{"compound": "Ba₇Sn₃N₂", "space_group": "Cmmm", "method": "HSE06 hybrid DFT", "calculated band gap including spin-orbit coupling [eV]": 0.00}
{"compound": "La₂AuZnGe₂", "space_group": "Pmm2", "method": "r2SCAN meta-GGA", "calculated band gap including spin-orbit coupling [eV]": 0.00}
{"compound": "MnAuSn2", "space_group": "P-3m1", "method": "r2SCAN meta-GGA", "calculated band gap including spin-orbit coupling [eV]": 0.00}
{"compound": "FeNi6Sb", "space_group": "P4/mmm", "method": "r2SCAN meta-GGA", "calculated band gap including spin-orbit coupling [eV]": 0.00}
{"compound": "HfTi₄Ta₃N₈", "space_group": "R3̄m", "method": "r2SCAN meta-GGA", "calculated band gap including spin-orbit coupling [eV]": 0.00}
{"compound": "CaIrPdGe₂", "space_group": "I4̄m2", "method": "r2SCAN meta-GGA", "calculated band gap including spin-orbit coupling [eV]": 0.00}
{"compound": "Sc₂HfPt₉", "space_group": "P4/mmm", "method": "r2SCAN meta-GGA", "calculated band gap including spin-orbit coupling [eV]": 0.00}
{"compound": "Ga₄Bi₃As", "space_group": "R3m", "method": "r2SCAN+rVV10", "calculated band gap including spin-orbit coupling [eV]": 0.00}
{"compound": "LaNiIr", "space_group": "P6̄m2", "method": "r2SCAN meta-GGA", "calculated band gap including spin-orbit coupling [eV]": 0.00}
{"compound": "HfFeAl₅", "space_group": "P4/mmm", "method": "r2SCAN meta-GGA", "calculated band gap including spin-orbit coupling [eV]": 0.00}
{"compound": "Y₂MgTe₃", "space_group": "R3̄c", "method": "HSE06 hybrid DFT", "calculated band gap including spin-orbit coupling [eV]": 0.00}
{"compound": "HgIn4Te3", "space_group": "P2/c", "method": "HSE06 hybrid DFT", "calculated band gap including spin-orbit coupling [eV]": 0.00}
{"compound": "Ti4BiN", "space_group": "Cmcm", "method": "r2SCAN meta-GGA", "calculated band gap including spin-orbit coupling [eV]": 0.00}
{"compound": "HfAlGe", "space_group": "Cmcm", "method": "r2SCAN meta-GGA", "calculated band gap including spin-orbit coupling [eV]": 0.00}
{"compound": "Pt₃ZnB", "space_group": "C2/m", "method": "r2SCAN meta-GGA", "calculated band gap including spin-orbit coupling [eV]": 0.00}
{"compound": "Li₄FePtO₆", "space_group": "C2", "method": "r2SCAN+U", "calculated band gap including spin-orbit coupling [eV]": 0.00}
{"compound": "La2ScZrSb4", "space_group": "P2/m", "method": "r2SCAN+rVV10", "calculated band gap including spin-orbit coupling [eV]": 0.00}
{"compound": "Cs4CuSb2Cl12", "space_group": "C2/m", "experiment": "band gap = 1.0 eV (2D triple-layered perovskite, direct)", "method": "HSE06 hybrid DFT", "calculated band gap including spin-orbit coupling [eV]": 1.45}
{"compound": "Au₃Bi", "space_group": "R3̄m", "method": "HSE06 hybrid DFT", "calculated band gap including spin-orbit coupling [eV]": 0.00}
{"compound": "LaGa₂Sn₂", "space_group": "Cmcm", "method": "r2SCAN meta-GGA", "calculated band gap including spin-orbit coupling [eV]": 0.00}
{"compound": "Y4BiTe3", "space_group": "Cmmm", "method": "r2SCAN+rVV10", "calculated band gap including spin-orbit coupling [eV]": 0.00}
{"compound": "Yb₂Ni₂₁B₆", "space_group": "Fm3̄m", "method": "r2SCAN meta-GGA", "calculated band gap including spin-orbit coupling [eV]": 0.00}
{"compound": "Ba₂AuAt", "space_group": "R3̄m", "method": "HSE06 hybrid DFT", "calculated band gap including spin-orbit coupling [eV]": 0.21}
{"compound": "YNiPt", "space_group": "Imma", "method": "r2SCAN meta-GGA", "calculated band gap including spin-orbit coupling [eV]": 0.00}